Computed values

Task: estimate the r²SCAN+rVV10 with HSE06 band edges result for the monolayer GeS/TiC(100) interface (remark: the sheet didn't stay whole; this method failed a lab check: a barrier's change between two contacts, against spectra).
Answer: Φ_Bn 1.91 eV and Φ_Bp 0.490 eV